r2SCAN predicts that La₂RhGa₅ (Cmcm, orthorhombic) has an intraband plasma frequency of 2.76 eV, a square root of the mean-square Fermi velocity of 4.37 ×10⁵ m/s, a resistivity–mean free path product (ρλ) of 30.1 ×10⁻¹⁶ Ω m², a lowest Drude plasma frequency of 2.11 eV, a highest plasma frequency ωp in any direction of 3.46 eV and a ρ0λ along the best axis of 19.5 ×10⁻¹⁶ Ω m².
r2SCAN predicts that Co₂Ir (C2/m, monoclinic) has a magnetization M of 1.62 μB per atom.
r2SCAN gives CuTi₂O₂(PO₄)₂ (P2₁/c, monoclinic) a valence band effective density of states Nv at 300 K of 3e+20 cm^-3, a valence-band separation Ev1 − Ev2 within the VBM spin channel of 0.00 eV and a splitting between the highest spin-up and highest spin-down valence states of 0.32 eV.
r2SCAN predicts that Ba₈CuGa₂ (C2/m, monoclinic) has a bulk modulus K of 13 GPa.
r2SCAN gives Ag₅Zn₆Al (C2/m, monoclinic) a calculated E_gap of 0.00 eV.
r2SCAN gives uranium nitride (R3̄m, rhombohedral) a highest spin moment in any atom-centred sphere of 1.55 Bohr magnetons. In experiments on UN (NaCl type, Fm-3m), the ordered moment is 0.75 μB (for U, extrapolated to 0 K, neutron diffraction).
HSE06 gives Cs2SrCuBr6 (P4/mmm) a largest sphere-integrated Cu moment magnitude of 0.60 Bohr magnetons.
r2SCAN predicts that LaFeAl₃ (Pm3̄m, cubic) has a La 5d orbital occupancy per atom of 2.6, a centre of gravity of the occupied La 5d states with respect to the Fermi energy of -2.59 eV, a La 4f orbital occupancy per atom of 0.2, a centre of gravity of the occupied La 4f states with respect to the Fermi energy of -1.69 eV, a Fe 3d orbital occupancy per atom of 7.2 and a centre of gravity of the occupied Fe 3d states with respect to the Fermi energy of -2.24 eV.
r2SCAN gives Sc₂MgPt₄Zn (R3̄m, rhombohedral) an interband contribution to ε2 at 3 eV of 6.5 and an interband contribution to ε2 at 5 eV of 9.1.
r2SCAN predicts that FrV₂SbO₈ (P3̄, trigonal) has a minimum vanadium–oxygen bond distance d_min of 1.61 Å, a minimum antimony–oxygen bond distance d_min of 1.97 Å and a minimum francium–oxygen bond distance d_min of 3.26 Å.
r2SCAN predicts that V₄ZnGeC₂ (P6̄m2, hexagonal) has a real dielectric function ε1(633 nm) of -1.1 and an imaginary part of the dielectric constant at a wavelength of 633 nm of 25.
r2SCAN+rVV10 predicts that CaAg₂Bi₂ (P2₁/m, monoclinic) has a minimum silver–bismuth bond distance d_min of 2.74 Å, an Ag–Ag nearest-neighbor distance of 2.89 Å and a minimum calcium–silver bond distance d_min of 3.23 Å.